With B3LYP-D4/C-PCM, we obtain for the third transition structure of water cleaving the Si-N bond of SiF3-NHCH3 (SiCN cluster model) in aqueous solution (3 further explicit waters, in pure water, associative path; at this point: 2 H transfers) a Si-N distance (bond to the leaving group) of 1.758 Å and a magnitude of the imaginary frequency of 650 cm-1.

With harmonic transition-state theory on rev-vdW-DF2, we obtain for the reaction Hf(CH3O)(MeCp)2(NH3)* → Hf(CH3OH)(MeCp)2(NH2)* on Hf/N-terminated HfN(100) (remark: this method missed its lab check on barriers; the path's real top is probably higher; only an estimate, as no saddle converged) a log10 of the forward rate constant in s⁻¹ (200 °C) of 0.9, a log10 of the forward rate constant in s⁻¹ (300 °C) of 2.7, a log10 of the forward rate constant in s⁻¹ (400 °C) of 4.1 and a log10 of the backward rate constant in s⁻¹ (300 °C) of 7.2.

Calculations on Ba on Hf's site next to Ti on Hf's site in monoclinic HfO2 (space group P21/c) (charge -3, spin 1/2, about C1 symmetry, nucleus: Ti with 6 O at 1.83 to 2.24 Å, part of the defect and with the most spin) with DD-PBE0 on HSE06 geometries (remark: transition-metal guests' couplings missed their lab check; the orbital term is left out, and may be large) yield an axial ⁴⁷Ti hyperfine coupling b (A∥ = a + 2b) of 17.5 MHz.

With PBEsol on HSE06 geometries, we obtain for a Tc_Ti center in antiferrodistortive O3SrTi (charge +1, spin 1, about C1 symmetry, nucleus: Ti with 6 O at 1.89 to 2.01 Å, 3.91 Å from the atom with the most spin) (remark: hardly checked against measurements for such a metal; some of the distortion may be the host's own) an isotropic ⁴⁷Ti hyperfine coupling a of 1.43 MHz and an axial ⁴⁷Ti hyperfine coupling b (A∥ = a + 2b) of -0.17 MHz.

With r2SCAN+rVV10, we obtain for the reaction N-W(NtBu)2(NMe2)* + NH3 + NH3 → N-W(NtBu)2(NH2)* + HNMe2 + NH3 (co-reactant's ligand exchange; following N-H* + W(NtBu)2(NMe2)2 → N-W(NtBu)2(NMe2)* + HNMe2; the grafted W is bonded to one NH of the surface) on β-Si3N4(0001) slab with 6.0 NH2 and 6.0 NH surface sites per nm² (1.50 nm² supercell) (remark: not checked against measurements) a co-adsorption energy of both molecules before reaction (negative if bound) of -0.75 eV, a reaction energy (from the separated reactants to the separated products) of 0.37 eV, a reaction energy (from the separated reactants to the separated products, at the best site found) of 0.25 eV, a reaction energy (from the separated reactants to the adsorbed products, before desorption) of 0.24 eV and a desorption energy of both gaseous products of 0.13 eV.

With ωB97X-D3(BJ), we obtain for the reactant complex of the gas-phase protolysis Ru(CH3)Cp(CO)2 + HCOOH → Ru(HCOO)(CH3)(CO)2 + CpH (2S+1 = 1) a H-C distance (bond that the reaction forms) of 2.93 Å and a H-C Mayer bond order (bond that the reaction forms) of 0.00.

Calculations on Si2H6* dissociation to 2 SiH3* on the Si termination of NbSi2(10-12), precovered with 5.2 I per nm² (surface cell area 1.53 nm²) with harmonic transition-state theory on r2SCAN+rVV10//rev-vdW-DF2 (remark: the same calculation in rev-vdW-DF2 missed its lab check on clean surfaces' barriers; the layer rearranges into a higher form than its reference, and a lower one may exist; any barrier to entering the layer is left out; no saddle, and the path may rise further) yield a log10 of the reaction probability per collision from the gas (300 °C, if the layer doesn't block it) of -16.5.

Calculations on Ga_Si-Cu_i in alpha-quartz O2Si (space group No. 154) (spin-1/2 center with charge -1 and roughly C1 symmetry) with DD-PBE0 on HSE06 geometries (remark: this charge is never the stable one) yield a net spin on all the Cu atoms of 0.35 electrons, a net spin on all the Ga atoms of 0.00 electrons, a net spin on all the O atoms of 0.41 electrons and a net spin on all the Si atoms of 0.24 electrons.

Calculations on the gas-phase ligand-exchange reaction SiBr4 + AlI3 → SiBr3I + AlBrI2 with transition-state theory with Eckart tunneling on r2SCAN-D4//ωB97X-D3(BJ) (remark: not checked against measurements) yield a log10 of the rate constant in cm³ molecule⁻¹ s⁻¹ (100 °C, high-pressure limit) of -25.8, a log10 of the rate constant in cm³ molecule⁻¹ s⁻¹ (200 °C, high-pressure limit) of -23.7, a log10 of the rate constant in cm³ molecule⁻¹ s⁻¹ (300 °C, high-pressure limit) of -22.2 and a log10 of the rate constant in cm³ molecule⁻¹ s⁻¹ (400 °C, high-pressure limit) of -21.2.

Calculations on Rh2Si (space group Pnma) (Co2Si-type structure, axes b < a < c, in shear on (010) along [100], other stresses relaxed) with r2SCAN yield a true shear stress (at 1.4% shear strain) of 1.91 GPa, a true shear stress (at 3.5% shear strain) of 4.70 GPa, a true shear stress (at 7% shear strain) of 8.90 GPa, a true shear stress (at 10.5% shear strain) of 12.2 GPa, a true shear stress (at 12.2% shear strain) of 13.2 GPa and a true shear stress (at 14% shear strain) of 13.7 GPa.

Calculations on B on Al's site next to Y on Al's site in wurtzite AlN (space group P63mc) (charge -1, spin 1/2, about Cs symmetry, nucleus: Al with 4 N at 1.85 to 1.90 Å, 4.6 Å from the atom with the most spin) with PBEsol on HSE06 geometries (remark: rough, as it's sensitive to the k-mesh; the isotropic part lacks core polarization) yield an isotropic ²⁷Al hyperfine coupling a of 15.9 MHz and an axial ²⁷Al hyperfine coupling b (A∥ = a + 2b) of 0.82 MHz.

With optB88-vdW//rev-vdW-DF2, we obtain for the dissociation of adsorbed HCOOH into adsorbed COOH and H on Cl-precovered Ir(111) (7.8 Cl atoms per nm²) (surface cell area 1.03 nm²) (remark: the same calculation in rev-vdW-DF2 missed its lab check on clean surfaces' barriers; the layer rearranges into a higher form than its reference, and a lower one may exist; the search may have missed a lower arrangement of the layer; it binds differently on the clean surface) an energy of the transition state less that on the clean surface, both relative to the gas of 0.33 eV.

With HSE06, we obtain for the F_O defect in amorphous InGaZnO4 with a low mass density of 5.24 g cm⁻³ (mean over 3 sites with 1 In + 2 Zn around the defect's anion) (remark: a learned potential made the glass; not checked against measurements; a lower hop is often missed; one hop doesn't show how mobile it is) a lowest single-hop barrier (charge +1, F moves to another place) of 1.25 eV.

With r2SCAN+rVV10, we obtain for rock salt-type AlN:Ca,Sn (25% Ca, 25% Sn, relative to all cations) (zero stress, one Al24Ca12Sn12N48 special quasirandom structure (SQS)) an effective coordination number of Al of 4.7, a mean bond length of Al of 2.027 Å, an effective coordination number of Sn of 5.8, a mean bond length of Sn of 2.200 Å, an effective coordination number of Ca of 5.7 and a mean bond length of Ca of 2.373 Å.

Calculations on gaseous SiF3(dmae) (name: (2-dimethylaminoethoxy)trifluorosilane) with G0W0@ωB97X-D3(BJ)//ωB97X-D3(BJ) yield a binding energy of occupied level 19 (counted from the highest, with levels of like energy grouped) of 19.0 eV.

With r2SCAN, we obtain for V_Si near the SiO2/Si0.5Ge0.5(001) interface (Si0.5Ge0.5 pseudomorphic to Si) (2.2 Å from interface 1 on the Si0.5Ge0.5 side, at a site with 2 Ge and 2 Si nearest neighbours) (remark: one site in one model; shallow levels aren't counted) a stable charge with the Fermi level at the VBM of Si0.5Ge0.5 of 0.00 e and a stable charge with the Fermi level at the CBM of Si0.5Ge0.5 of -1 e.

Calculations on a neutral Bi atom on P's site in clean GaP(110) surface (1.25 nm² surface cell) with rev-vdW-DF2//r2SCAN+rVV10 (remark: r2SCAN+rVV10 missed its lab check) yield a segregation energy from the sixth atomic layer to the top atomic layer (negative if favourable) of -1.41 eV, a segregation energy from the sixth atomic layer to the second atomic layer (negative if favourable) of -0.27 eV, a segregation energy from the sixth atomic layer to the third atomic layer (negative if favourable) of -0.19 eV and a segregation energy from the sixth atomic layer to the fourth atomic layer (negative if favourable) of -0.05 eV.

Calculations on Zn_Al-Zr_Al in alpha-Al2O3 (lowest-energy configuration for each charge state) with HSE06 (remark: not checked against measurements) yield a relaxation volume (charge 0) of 16.0 Å³, a slope of the formation energy with tensile biaxial strain in the (001) plane (charge 0) of -457 meV/% and a slope of the formation energy with tensile strain under uniaxial stress along [100] (charge 0) of -160 meV/%.

With B2GP-PLYP-D3(BJ)//ωB97X-D3(BJ), we obtain for the gas-phase dissociative ionization e⁻ + MoCl5(py) → MoCl4(py) + Cl⁺ + 2 e⁻ (py: pyridine) (remark: not checked against measurements) a thermochemical threshold energy at 0 K of 14.92 eV.

Calculations on an O atom (neighbours Ga at 1.86 Å (which has 4 O), Ga at 1.92 Å (5 O), Ga at 1.98 Å (6 O)) in glassy Ga2O3 (defect-free quenched configuration #8) with r2SCAN (remark: not checked against measurements; a learned potential made the glass) yield an initial-state O 1s binding-energy shift (relative to its element's mean in the defect-free film) of -0.80 eV.

With HSE06, we obtain for a C dangling bond (backed by three Si) with added H near the interface of Al2O3 on 4H-SiC(0001) (1.0 Å into the 4H-SiC from interface 2, the C face, (000-1), of 4H-SiC against Al2O3) (remark: one site in one model; shallow levels aren't counted; a lower structure may be missing; a lower state of another sort isn't counted) a stable charge across the gap of 4H-SiC of 0.00 e.

With HSE06 on r2SCAN geometries, we obtain for an O atom (bonded to 1 In, 1 Ga and 2 Zn at 1.87 to 2.31 Å) in amorphous In-Ga-Zn oxide (In:Ga:Zn = 2:1:3) (defect-free, quenched sample 4) (remark: such values missed their lab check; a learned potential made the glass; the sign means little, as η is near 1) a quadrupole coupling C_Q of ¹⁷O of -2.99 MHz.

Calculations on Ca_La-Ca_La in rhombohedral AlLaO3 (space group No. 167) (lowest-energy configuration for each charge state) with HSE06 (remark: rough, as the host's stress is far from linear; the supercell may bias an open shell's anisotropy; not checked against measurements) yield a lowest principal value of the elastic dipole (positive if it expands the crystal) (charge +1, Fermi level at the valence band top) of -10.7 eV, a middle principal value of the elastic dipole (positive if it expands the crystal) (charge +1, Fermi level at the valence band top) of -3.4 eV and a highest principal value of the elastic dipole (positive if it expands the crystal) (charge +1, Fermi level at the valence band top) of 2.8 eV.

With r2SCAN+rVV10 + transition-state theory with a kT/h prefactor, we obtain for a •C≡C3 dangling-bond defect centered on a top-layer Si site near the SiO2/4H-SiC{0001} interface (model 4) (0.9 Å into the 4H-SiC from interface 1, the Si face, (0001), of 4H-SiC against SiO2, total charge 0, reaction: C-H + NH3 → C-NH2 + H2) (remark: one path at one site in one model; the bonds that change differ from those named; not checked against measurements) a log10 of the zero-point-corrected forward rate per second (at 125 °C) of -31.1, a log10 of the zero-point-corrected forward rate per second (at 400 °C) of -12.9, a log10 of the zero-point-corrected reverse rate per second (at 125 °C) of -23.5 and a log10 of the zero-point-corrected reverse rate per second (at 400 °C) of -8.4.